Simulation summary

| Formula | Symmetry | Case | Functional | Result |
|---|---|---|---|---|
| Si | - | N–B defect pair (N_Si–B_Si), charge -1, C3v symmetry, local vibrational mode: the highest of 2, 2-fold degenerate | RPBE at r²SCAN's lattice | vibrational wavenumber in the harmonic approximation using a cell with 64 sites and a single k point 719 cm-1 |
| α-quartz SiO2 | P3221 | B on Si's site next to interstitial H, charge 0, C1 symmetry, local vibrational mode: the highest of 7, mainly a stretch of O-H | PBEsol at r²SCAN's lattice | harmonic vibrational wavenumber 3543 cm-1 |